First-principles data

r²SCAN+rVV10 predicts that amorphous Al79Ti14La7 oxide (remark: a learned potential made the glass; this method failed its lab check; its conductivities tend to be low) has a κ<sub>AF</sub>(600 K) of 1.62 W/m·K.

r²SCAN+rVV10 gives non-crystalline Ga<sub>5</sub>Ge<sub>25</sub>Se<sub>70</sub> (at.%) (remark: a learned potential made the glass; this method failed its lab check; its conductivities tend to be low) a κ<sub>AF</sub>(100 K) of 0.132 W/m·K, a κ<sub>AF</sub>(150 K) of 0.142 W/m·K, a κ<sub>AF</sub>(200 K) of 0.146 W/m·K, a κ<sub>AF</sub>(250 K) of 0.149 W/m·K, a κ<sub>AF</sub>(400 K) of 0.152 W/m·K and a κ<sub>AF</sub>(500 K) of 0.152 W/m·K.

r²SCAN+rVV10 gives amorphous Al77Ti23 oxide (remark: a learned potential made the glass; this method failed its lab check; its conductivities tend to be low) a κ<sub>AF</sub>(100 K) of 0.553 W/m·K, a κ<sub>AF</sub>(150 K) of 0.873 W/m·K, a κ<sub>AF</sub>(200 K) of 1.12 W/m·K, a κ<sub>AF</sub>(250 K) of 1.30 W/m·K, a κ<sub>AF</sub>(400 K) of 1.60 W/m·K and a κ<sub>AF</sub>(500 K) of 1.70 W/m·K.

r²SCAN+rVV10 gives non-crystalline As<sub>50</sub>Se<sub>50</sub> (remark: a learned potential made the glass; this method failed its lab check; its conductivities tend to be low) a κ<sub>AF</sub>(100 K) of 0.133 W/m·K, a κ<sub>AF</sub>(150 K) of 0.142 W/m·K, a κ<sub>AF</sub>(200 K) of 0.146 W/m·K, a κ<sub>AF</sub>(250 K) of 0.148 W/m·K, a κ<sub>AF</sub>(400 K) of 0.150 W/m·K and a κ<sub>AF</sub>(500 K) of 0.151 W/m·K.

r²SCAN+rVV10 predicts that non-crystalline As<sub>9</sub>Se<sub>91</sub> (at.%) (remark: a learned potential made the glass; this method failed its lab check; its conductivities tend to be low) has a κ<sub>AF</sub>(100 K) of 0.120 W/m·K, a κ<sub>AF</sub>(150 K) of 0.126 W/m·K, a κ<sub>AF</sub>(200 K) of 0.128 W/m·K, a κ<sub>AF</sub>(250 K) of 0.129 W/m·K, a κ<sub>AF</sub>(400 K) of 0.131 W/m·K and a κ<sub>AF</sub>(500 K) of 0.131 W/m·K.

r²SCAN+rVV10 predicts that non-crystalline (SiO<sub>2</sub>)<sub>0.81</sub>(Nb<sub>2</sub>O<sub>5</sub>)<sub>0.161</sub>(La<sub>2</sub>O<sub>3</sub>)<sub>0.03</sub> (remark: a learned potential made the glass; the cells have voids; this method failed its lab check; its conductivities tend to be low) has a κ<sub>AF</sub>(100 K) of 0.364 W/m·K, a κ<sub>AF</sub>(150 K) of 0.482 W/m·K, a κ<sub>AF</sub>(200 K) of 0.562 W/m·K, a κ<sub>AF</sub>(250 K) of 0.621 W/m·K, a κ<sub>AF</sub>(400 K) of 0.730 W/m·K and a κ<sub>AF</sub>(500 K) of 0.771 W/m·K.

r²SCAN+rVV10 gives non-crystalline In<sub>16</sub>As<sub>7</sub>Se<sub>77</sub> (at.%) (remark: a learned potential made the glass; this method failed its lab check; its conductivities tend to be low) a κ<sub>AF</sub>(100 K) of 0.139 W/m·K, a κ<sub>AF</sub>(150 K) of 0.147 W/m·K, a κ<sub>AF</sub>(200 K) of 0.150 W/m·K, a κ<sub>AF</sub>(250 K) of 0.152 W/m·K, a κ<sub>AF</sub>(400 K) of 0.153 W/m·K and a κ<sub>AF</sub>(500 K) of 0.154 W/m·K.

r²SCAN+rVV10 predicts that amorphous Zn38Ge30W20Ga12 oxide (remark: a learned potential made the glass; this method failed its lab check; its conductivities tend to be low) has a κ<sub>AF</sub>(600 K) of 0.683 W/m·K.

r²SCAN+rVV10 predicts that non-crystalline (SiO<sub>2</sub>)<sub>0.54</sub>(MgO)<sub>0.26</sub>(TiO<sub>2</sub>)<sub>0.2</sub> (remark: a learned potential made the glass; this method failed its lab check; its conductivities tend to be low) has a κ<sub>AF</sub>(600 K) of 1.20 W/m·K.

r²SCAN+rVV10 gives amorphous Si35Sr24Ti22Al19 oxide (remark: a learned potential made the glass; this method failed its lab check; its conductivities tend to be low) a κ<sub>AF</sub>(100 K) of 0.406 W/m·K, a κ<sub>AF</sub>(150 K) of 0.546 W/m·K, a κ<sub>AF</sub>(200 K) of 0.643 W/m·K, a κ<sub>AF</sub>(250 K) of 0.712 W/m·K, a κ<sub>AF</sub>(400 K) of 0.831 W/m·K and a κ<sub>AF</sub>(500 K) of 0.872 W/m·K.

r²SCAN+rVV10 gives non-crystalline (HfO<sub>2</sub>)<sub>0.807</sub>(Al<sub>2</sub>O<sub>3</sub>)<sub>0.091</sub>(Ta<sub>2</sub>O<sub>5</sub>)<sub>0.045</sub>(ZrO<sub>2</sub>)<sub>0.057</sub> (remark: a learned potential made the glass; this method failed its lab check; its conductivities tend to be low) a κ<sub>AF</sub>(100 K) of 0.394 W/m·K, a κ<sub>AF</sub>(150 K) of 0.552 W/m·K, a κ<sub>AF</sub>(200 K) of 0.677 W/m·K, a κ<sub>AF</sub>(250 K) of 0.771 W/m·K, a κ<sub>AF</sub>(400 K) of 0.927 W/m·K and a κ<sub>AF</sub>(500 K) of 0.976 W/m·K.

r²SCAN+rVV10 predicts that amorphous Ge34Se50Te16 (remark: a learned potential made the glass; this method failed its lab check; its conductivities tend to be low) has a κ<sub>AF</sub>(100 K) of 0.133 W/m·K, a κ<sub>AF</sub>(150 K) of 0.141 W/m·K, a κ<sub>AF</sub>(200 K) of 0.145 W/m·K, a κ<sub>AF</sub>(250 K) of 0.146 W/m·K, a κ<sub>AF</sub>(400 K) of 0.149 W/m·K and a κ<sub>AF</sub>(500 K) of 0.149 W/m·K.

r²SCAN+rVV10 predicts that amorphous Zn49In35Ga16 oxide (remark: a learned potential made the glass; this method failed its lab check; its conductivities tend to be low) has a κ<sub>AF</sub>(600 K) of 0.889 W/m·K.

r²SCAN+rVV10 predicts that non-crystalline Si<sub>0.8</sub>Ca<sub>0.2</sub>O<sub>0.686</sub>N<sub>0.743</sub> (remark: a learned potential made the glass; this method failed its lab check; its conductivities tend to be low) has a κ<sub>AF</sub>(100 K) of 0.433 W/m·K, a κ<sub>AF</sub>(150 K) of 0.651 W/m·K, a κ<sub>AF</sub>(200 K) of 0.811 W/m·K, a κ<sub>AF</sub>(250 K) of 0.930 W/m·K, a κ<sub>AF</sub>(400 K) of 1.14 W/m·K and a κ<sub>AF</sub>(500 K) of 1.21 W/m·K.

r²SCAN+rVV10 predicts that non-crystalline Ga<sub>6</sub>Ge<sub>37</sub>As<sub>26</sub>S<sub>31</sub> (at.%) (remark: a learned potential made the glass; this method failed its lab check; its conductivities tend to be low) has a κ<sub>AF</sub>(100 K) of 0.213 W/m·K, a κ<sub>AF</sub>(150 K) of 0.234 W/m·K, a κ<sub>AF</sub>(200 K) of 0.244 W/m·K, a κ<sub>AF</sub>(250 K) of 0.248 W/m·K, a κ<sub>AF</sub>(400 K) of 0.254 W/m·K and a κ<sub>AF</sub>(500 K) of 0.256 W/m·K.

r²SCAN+rVV10 gives amorphous N38H30B17Si15 at 2.367 g/cm³ (remark: a learned potential made the glass; this method failed its lab check; its conductivities tend to be low) a κ<sub>AF</sub>(600 K) of 1.33 W/m·K.

r²SCAN+rVV10 gives non-crystalline (Nb<sub>2</sub>O<sub>5</sub>)<sub>0.4</sub>(HfO<sub>2</sub>)<sub>0.4</sub>(La<sub>2</sub>O<sub>3</sub>)<sub>0.2</sub> (remark: a learned potential made the glass; this method failed its lab check; its conductivities tend to be low) a κ<sub>AF</sub>(600 K) of 0.846 W/m·K.

r²SCAN+rVV10 predicts that non-crystalline Si<sub>0.59</sub>Al<sub>0.41</sub>O<sub>0.77</sub>N<sub>0.683</sub> (remark: a learned potential made the glass; this method failed its lab check; its conductivities tend to be low) has a κ<sub>AF</sub>(600 K) of 1.62 W/m·K.

r²SCAN+rVV10 gives non-crystalline (HfO<sub>2</sub>)<sub>0.831</sub>(Ta<sub>2</sub>O<sub>5</sub>)<sub>0.093</sub>(ZrO<sub>2</sub>)<sub>0.077</sub> (remark: a learned potential made the glass; this method failed its lab check; its conductivities tend to be low) a κ<sub>AF</sub>(600 K) of 1.02 W/m·K.

r²SCAN+rVV10 predicts that non-crystalline Sb<sub>22</sub>Te<sub>65</sub>Se<sub>13</sub> (at.%) (remark: a learned potential made the glass; this method failed its lab check; its conductivities tend to be low) has a κ<sub>AF</sub>(600 K) of 0.158 W/m·K.

r²SCAN+rVV10 gives non-crystalline Hf<sub>0.6</sub>Al<sub>0.2</sub>Zr<sub>0.14</sub>Si<sub>0.06</sub>O<sub>0.778</sub>N<sub>0.748</sub> (remark: a learned potential made the glass; this method failed its lab check; its conductivities tend to be low) a κ<sub>AF</sub>(600 K) of 0.949 W/m·K.

r²SCAN+rVV10 gives non-crystalline (SiO<sub>2</sub>)<sub>0.907</sub>(La<sub>2</sub>O<sub>3</sub>)<sub>0.093</sub> (remark: a learned potential made the glass; this method failed its lab check; its conductivities tend to be low) a κ<sub>AF</sub>(100 K) of 0.388 W/m·K, a κ<sub>AF</sub>(150 K) of 0.530 W/m·K, a κ<sub>AF</sub>(200 K) of 0.630 W/m·K, a κ<sub>AF</sub>(250 K) of 0.704 W/m·K, a κ<sub>AF</sub>(400 K) of 0.837 W/m·K and a κ<sub>AF</sub>(500 K) of 0.886 W/m·K.

r²SCAN+rVV10 gives non-crystalline Si<sub>0.5</sub>Al<sub>0.32</sub>Hf<sub>0.18</sub>O<sub>0.736</sub>N<sub>0.736</sub> (remark: a learned potential made the glass; this method failed its lab check; its conductivities tend to be low) a κ<sub>AF</sub>(600 K) of 1.15 W/m·K.

r²SCAN+rVV10 gives non-crystalline Sb<sub>41</sub>Se<sub>59</sub> (at.%) (remark: a learned potential made the glass; this method failed its lab check; its conductivities tend to be low) a κ<sub>AF</sub>(600 K) of 0.191 W/m·K.

r²SCAN+rVV10 gives non-crystalline As<sub>16</sub>S<sub>84</sub> (at.%) (remark: a learned potential made the glass; this method failed its lab check; its conductivities tend to be low) a κ<sub>AF</sub>(100 K) of 0.142 W/m·K, a κ<sub>AF</sub>(150 K) of 0.153 W/m·K, a κ<sub>AF</sub>(200 K) of 0.157 W/m·K, a κ<sub>AF</sub>(250 K) of 0.160 W/m·K, a κ<sub>AF</sub>(400 K) of 0.163 W/m·K and a κ<sub>AF</sub>(500 K) of 0.163 W/m·K.

r²SCAN+rVV10 gives non-crystalline Ge<sub>8</sub>Si<sub>34</sub>Se<sub>58</sub> (at.%) (remark: a learned potential made the glass; this method failed its lab check; its conductivities tend to be low) a κ<sub>AF</sub>(600 K) of 0.180 W/m·K.

r²SCAN+rVV10 predicts that non-crystalline (HfO<sub>2</sub>)<sub>0.785</sub>(Y<sub>2</sub>O<sub>3</sub>)<sub>0.105</sub>(SiO<sub>2</sub>)<sub>0.11</sub> (remark: a learned potential made the glass; this method failed its lab check; its conductivities tend to be low) has a κ<sub>AF</sub>(600 K) of 0.935 W/m·K.

r²SCAN+rVV10 gives non-crystalline (ZrO<sub>2</sub>)<sub>0.693</sub>(La<sub>2</sub>O<sub>3</sub>)<sub>0.307</sub> (remark: a learned potential made the glass; this method failed its lab check; its conductivities tend to be low) a κ<sub>AF</sub>(100 K) of 0.427 W/m·K, a κ<sub>AF</sub>(150 K) of 0.578 W/m·K, a κ<sub>AF</sub>(200 K) of 0.681 W/m·K, a κ<sub>AF</sub>(250 K) of 0.751 W/m·K, a κ<sub>AF</sub>(400 K) of 0.854 W/m·K and a κ<sub>AF</sub>(500 K) of 0.884 W/m·K.

r²SCAN+rVV10 predicts that non-crystalline Si<sub>0.91</sub>Zr<sub>0.09</sub>O<sub>1.021</sub>N<sub>0.653</sub> (remark: a learned potential made the glass; this method failed its lab check; its conductivities tend to be low) has a κ<sub>AF</sub>(600 K) of 1.23 W/m·K.

r²SCAN+rVV10 gives non-crystalline (SiO<sub>2</sub>)<sub>0.758</sub>(TiO<sub>2</sub>)<sub>0.143</sub>(B<sub>2</sub>O<sub>3</sub>)<sub>0.06</sub>(Al<sub>2</sub>O<sub>3</sub>)<sub>0.038</sub> (remark: a learned potential made the glass; this method failed its lab check; its conductivities tend to be low) a κ<sub>AF</sub>(600 K) of 1.04 W/m·K.

r²SCAN+rVV10 predicts that non-crystalline (In<sub>2</sub>O<sub>3</sub>)<sub>0.852</sub>(MgO)<sub>0.148</sub> (remark: a learned potential made the glass; this method failed its lab check; its conductivities tend to be low) has a κ<sub>AF</sub>(100 K) of 0.449 W/m·K, a κ<sub>AF</sub>(150 K) of 0.593 W/m·K, a κ<sub>AF</sub>(200 K) of 0.692 W/m·K, a κ<sub>AF</sub>(250 K) of 0.760 W/m·K, a κ<sub>AF</sub>(400 K) of 0.860 W/m·K and a κ<sub>AF</sub>(500 K) of 0.890 W/m·K.

r²SCAN+rVV10 predicts that non-crystalline (SiO<sub>2</sub>)<sub>0.802</sub>(P<sub>2</sub>O<sub>5</sub>)<sub>0.138</sub>(Al<sub>2</sub>O<sub>3</sub>)<sub>0.06</sub> (remark: a learned potential made the glass; the cells have voids; this method failed its lab check; its conductivities tend to be low) has a κ<sub>AF</sub>(600 K) of 1.04 W/m·K.